Calculated properties

We ran r2SCAN+rVV10 on Cu2SO4 [Fddd] and found that its formation energy from the elements is -1.00 eV per atom. As measured, Cu2SO4 (Fddd) has a formation enthalpy of -179.6 kcal/mol, or -1.113 eV/atom (298 K).
When Sr3NpO6 [#148] is calculated with r²SCAN, the formation energy from the elements is -3.26 eV per atom. Experiment gives Sr3NpO6 (phase not stated) a formation enthalpy of -3125.8 kJ/mol (single crystal, 298 K).
When CuV2Te4 [#6] is calculated with r²SCAN, the formation energy from the elements is -0.43 eV per atom.
When (CH3NH3)2HgCl4 [#64] is calculated with HSE06+D3, the formation energy from the elements is -0.54 eV per atom.
When Fe2NiAl [#216] is calculated with r²SCAN, the formation energy from the elements is -0.29 eV per atom.
When CuGa5Te8 [#111] is calculated with r²SCAN, the formation energy from the elements is -0.38 eV per atom.
When Pd5InAl2 [#139] is calculated with PBEsol, the formation energy from the elements is -0.76 eV per atom.
We ran r2SCAN+rVV10 on Ti2InN [#194] and found that its formation energy from the elements is -1.26 eV per atom.
We ran rev-vdW-DF2 on PbBi2Se4 [#166] and found that its formation energy from the elements is -0.43 eV per atom.
When BeGeSb2 [#122] is calculated with r2SCAN+rVV10, the formation energy from the elements is 0.02 eV per atom.
We ran r2SCAN+rVV10 on half-Heusler YPdSb [#216] and found that its formation energy from the elements is -1.24 eV per atom.
We ran r²SCAN on CaCu2Ga3 [#191] and found that its formation energy from the elements is -0.34 eV per atom.
We ran r2SCAN+rVV10 on inverse perovskite Sr3SbN and found that its formation energy from the elements is -1.17 eV per atom.
When Zn2Ga2Ti2O9 [#12] (NM calculation) is calculated with r2SCAN+U, the formation energy from the elements is -2.39 eV per atom.
We ran revTPSS on Pd4Ga3Ge [#146] and found that its formation energy from the elements is -0.68 eV per atom.
When Sr2Cu(PO4)2 [#12] is calculated with r2SCAN+U, the formation energy from the elements is -2.78 eV per atom.